DFT results

According to DFT (r2SCAN), ordered K$_{0.25}$Na$_{0.75}$MgF$_3$ (Pm) has a magnetization M of 0.00 Bohr magnetons per atom.
At the DFT (r2SCAN) level, RbSrCl3 (Pm-3m) shows a compression modulus of 23 GPa.
At the DFT (r2SCAN) level, the (112) surface plane of FePd$_{15}$Sn$_4$ (P4/mmm) shows a surface formation energy of 1.50 J m-2.
According to DFT (r2SCAN), ZrSb12O20 (I23) has a density ρ of 6.16 g/cm3, a formation energy ΔE$_{cp}$ relative to the most competing phases of 126 meV atom⁻¹ and a cohesive energy of 4.31 eV per atom.
At the DFT (r2SCAN) level, the (110) surface plane of cubic AlAs shows an ionization potential of 5.62 eV. Experimentally, AlAs (F-43m) has an ionisation energy of 6 eV.
According to r2SCAN+rVV10, BaCaBiF$_7$ (P2$_1$/c) has a magnetization M of 0.00 Bohr magnetons per atom.
At the LAK level, pseudocubic Si$_3$P$_4$ (P$\bar{4}$3m) shows a formation energy from the elements of -0.12 eV per atom.
According to DFT (r2SCAN), spinel CdCr2S4 (Fd-3m) has a compression modulus of 89 GPa.